compound & case & method & remark & result \\
\hline
amorphous Ga-Zn-O with Ga:Zn = 1:1 & Ga atom (bonded to 4 O at 1.80 to 1.87 Å) (the lower in coupling of 2 such), melt-quench model no. 7, without defects & r²SCAN with semicore states & such values missed their lab check; a learned potential made the glass & ⁷¹Ga quadrupolar coupling constant C_Q -25.9 MHz \\
amorphous In-Ga-O with In:Ga = 1:2 & Ga atom (bonded to 4 O; 3.87 Å from the defect) at an O vacancy holding one H (charge +1; as H on metal; the missing O was bonded to 3 Ga; nearest metals Ga at 1.7 Å, Ga at 1.9 Å, Ga at 2.2 Å, In at 3.2 Å and Ga at 3.7 Å) & r2SCAN & such values missed their lab check; a learned potential made the glass; includes a lasting rearrangement of the glass & ⁷¹Ga quadrupolar coupling constant C_Q -17.0 MHz; electric-field-gradient (EFG) asymmetry η 0.43 \\
amorphous In-Ga-O with In:Ga = 1:1 & Ga atom (bonded to 5 O; 3.98 Å from the defect) at an O vacancy (charge +2; the missing O was bonded to 1 In and 2 Ga; nearest metals Ga at 1.8 Å, In at 1.9 Å, Ga at 2.9 Å, Ga at 3.2 Å and In at 3.7 Å) & HSE06 on r²SCAN geometries & such values missed their lab check; a learned potential made the glass & ⁷¹Ga quadrupolar coupling constant C_Q -22.9 MHz \\
amorphous In-Ga-O with In:Ga = 2:1 & Ga atom (bonded to 4 O; to 5 O without the defect; 2.42 Å from the defect) at an O vacancy (charge +2; the missing O was bonded to 3 In and 1 Ga; nearest metals In at 2.3 Å, Ga at 2.4 Å, In at 2.5 Å, In at 3.2 Å and Ga at 3.5 Å) & HSE06 on r²SCAN geometries & such values missed their lab check; a learned potential made the glass & ⁷¹Ga quadrupolar coupling constant C_Q 20.8 MHz \\
amorphous In-Ga-Zn oxide (In:Ga:Zn = 1:1:2) & Ga atom (bonded to 5 O at 1.88 to 2.02 Å), defect-free, quenched sample 7 & LAK on r²SCAN geometries & such values missed their lab check; a learned potential made the glass & ⁷¹Ga quadrupolar coupling constant C_Q 20.2 MHz \\
Ga2O3 in the amorphous phase & Ga atom (bonded to 5 O; 3.73 Å from the defect) at an O vacancy (charge 0; the missing O was bonded to 3 Ga; nearest metals Ga at 1.6 Å, Ga at 1.7 Å, Ga at 1.8 Å, Ga at 3.2 Å and Ga at 3.4 Å) & r2SCAN & such values missed their lab check; a learned potential made the glass & ⁷¹Ga quadrupolar coupling constant C_Q -23.1 MHz; electric-field-gradient (EFG) asymmetry η 0.74 \\
amorphous phase of In-Ga-Zn-O with 1:4:1 cation stoichiometry & Ga atom (bonded to 4 O at 1.83 to 1.87 Å) (the highest in coupling of 3 such), melt-quench model no. 6, without defects & r²SCAN with semicore states & such values missed their lab check; a learned potential made the glass; the sign means little, as η is near 1 & ⁷¹Ga quadrupolar coupling constant C_Q 9.8 MHz \\
amorphous phase of In-Ga-Zn-O with 4:1:1 cation stoichiometry & Ga atom (bonded to 4 O; 3.73 Å from the defect) at an O vacancy holding one H (charge +1; as H on metal; the missing O was bonded to 2 In and 1 Ga; nearest metals Ga at 1.7 Å, In at 2.4 Å, In at 2.6 Å, In at 3.3 Å and In at 3.6 Å) & HSE06 on r²SCAN geometries & such values missed their lab check; a learned potential made the glass & ⁷¹Ga quadrupolar coupling constant C_Q 11.4 MHz \\
amorphous Ga-Zn-O with Ga:Zn = 5:1 & Ga atom (bonded to 4 O; to 5 O without the defect; 3.90 Å from the defect) at an O vacancy with one H 2.1 Å away (charge -1; as H on metal; the missing O was bonded to 3 Ga; the metals nearest to the vacant site are Ga at 1.5 Å, Ga at 1.6 Å, Ga at 2.1 Å, Ga at 3.2 Å and Zn at 3.3 Å) & LAK on r²SCAN geometries & such values missed their lab check; a learned potential made the glass; metals trap two of the electrons; the sign means little, as η is near 1 & ⁷¹Ga quadrupolar coupling constant C_Q -18.5 MHz \\
amorphous phase of In-Ga-Zn-O with 3:1:2 cation stoichiometry & Ga atom (neighbours O at 1.87, 1.92, 1.96 and 2.02 Å; H at 1.73 Å; nearest metal In at 3.03 Å; 1.73 Å from the defect) at interstitial H (charge -1; as H on metal; nearest metals Ga at 1.7 Å, In at 1.9 Å, In at 2.3 Å, Zn at 3.2 Å and Ga at 3.5 Å) & HSE06 on r²SCAN geometries & such values missed their lab check; a learned potential made the glass; usually not the lowest form at this charge & ⁷¹Ga quadrupolar coupling constant C_Q 12.9 MHz; electric-field-gradient (EFG) asymmetry η 0.71 \\
amorphous In-Ga-O with In:Ga = 1:5 & Ga atom (neighbours O at 1.84, 1.84 and 1.84 Å; H at 1.62 Å; nearest metal In at 2.98 Å; 1.59 Å from the defect) at an O vacancy holding one H (charge +1; as H on metal; the missing O was bonded to 1 In and 2 Ga; nearest metals Ga at 1.6 Å, In at 2.3 Å, Ga at 2.7 Å, Ga at 2.9 Å and Ga at 3.2 Å) & LAK on r²SCAN geometries & such values missed their lab check; a learned potential made the glass; includes a lasting rearrangement of the glass & ⁷¹Ga quadrupolar coupling constant C_Q 10.6 MHz; electric-field-gradient (EFG) asymmetry η 0.25 \\
amorphous phase of In-Ga-Zn-O with 2:1:1 cation stoichiometry & Ga atom (bonded to 4 O; 3.62 Å from the defect) at an O vacancy holding one H (charge -1; as H on metal; the missing O was bonded to 1 In, 1 Ga and 1 Zn; nearest metals Zn at 1.5 Å, Ga at 1.8 Å, In at 2.0 Å, Ga at 2.7 Å and Zn at 3.5 Å) & LAK on r²SCAN geometries & such values missed their lab check; a learned potential made the glass; the structure isn't a minimum in HSE06; it may ionize in a larger cell; metals trap two of the electrons, and in HSE06 such forms are almost never as stable as charge +1 & ⁷¹Ga quadrupolar coupling constant C_Q 20.1 MHz \\